Calculated properties

| Crystal | Space group | Theory | ΔHf [eV atom⁻¹] |
|---|---|---|---|
| MnFe₆Pd | Pmm2, orthorhombic | PET-OMat-S (machine-learned potential) | 0.07 |